Computed values

| Compound | Space group | System | Method | Remark | Energy difference ΔE with respect to the ferromagnetically initialised state [meV per Mn atom] |
|---|---|---|---|---|---|
| B4Mn | Immm | no spin | DFT (PBE) | doubtful: it includes the strain energy of another functional's geometry | 50.57 |